Task: estimate the r²SCAN molecular dynamics result for one impact of a neutral 50 eV Ar atom on α-quartz SiO<sub>2</sub>(0001), geminal silanol density 9.7 nm⁻², loaded with 5.6 nm⁻² HF (normal incidence, aimed 0.1 Å from the highest Si atom, on a line passing 0.63 Å from O 3.1 Å above the top and 0.63 Å from H 2.6 Å above the top, slab at 0 K) (remark: the total energy wasn't well conserved; one trajectory, not a mean).
Answer: greatest recoil energy of any of the slab's Si atoms 2.91 eV, greatest recoil energy of any of the slab's O atoms 21.19 eV, greatest recoil energy of any of the slab's H atoms 3.04 eV and greatest recoil energy of any of the slab's F atoms 7.33 eV